Calculations on substitutional yttrium on the aluminum site (Y_{Al}) in AlSb with HSE06 (remark: this charge state isn't settled) yield a closest yttrium–antimony distance, charge state +1 of 2.93 angstrom, an yttrium displacement from the lattice site in the +1 charge state of 0.79 angstrom, a closest yttrium–antimony distance, charge state 0 of 2.90 angstrom and an yttrium displacement from the lattice site in the 0 charge state of 1.95 angstrom.